We ran r2SCAN+rVV10 on ZrCl4 on the 2×1 reconstructed Si(100) surface terminated by one H per dimer atom (coverage 0.85 per nm², intact) and found that its shortest Zr-H bond length between adsorbate and surface is 2.34 Å and its largest-magnitude change in Zr-Cl bond length on adsorption (signed) is 0.019 Å.